Computed values

We ran r2SCAN meta-GGA on rhombohedral InScF₆ (R3̄) and found that its net magnetization is 0.00 μ_B/atom.
We ran r²SCAN (on a learned potential's structures, which DFT didn't relax again where its forces were small, with any size correction from that potential's own relaxations) on pyrochlore Pt₂Lu₂O₇ (ion: Cu, by: interstitial, directions: 1) and found that its E_m(Cu_i) is 2.16 eV.
When Ti2NbMo2Cu3 (P4/mmm) is calculated with r2SCAN meta-GGA, the net magnetization is 0.00 μ_B/atom.
When monoclinic HfO₄Te (P2₁/c) is calculated with r²SCAN+rVV10, the net magnetization is 0.00 μ_B/atom.